| Formula | Space group | System | Theory | Result |
|---|---|---|---|---|
| lanthanum tungsten nitride | R3m | - | r2SCAN+D4 | formation energy -1.27 eV per atom |
| BaNiTeO6 | P312 | - | HSE | highest vibration at Γ, without the longitudinal shift, in HSE06 718 cm⁻¹; strength of the strongest infrared line in HSE06 2800 km/mol per formula unit; strength per volume of all the infrared lines in HSE06 40.55 km/mol per Å³; share of the strongest infrared line in the strength of all, in HSE06 54 %; frequency of the strongest infrared line in HSE06 522 cm⁻¹ |
| Zr2NiGa3 intermetallic | Cm | (20-1) surface plane, NSP calculation | r²SCAN | surface energy 1.57 J/m² |
| chalcopyrite BeSiAs2 | I-42d | - | Boltzmann equation in r2SCAN | share of the lattice thermal conductivity that is tunnelling between modes at 300 K by the Boltzmann equation in r2SCAN 0.37 %; ratio of the best direction's lattice thermal conductivity to the worst's at 300 K by the Boltzmann equation in r2SCAN 1.01; lattice thermal conductivity in its worst direction at 300 K by the Boltzmann equation in r2SCAN 122.75 W/(m K); mean width of the phonons, as a share of their frequency, in r2SCAN at 300 K 0.2 %; mean lattice thermal conductivity at 300 K by the Boltzmann equation in r2SCAN 123.26 W/(m K) |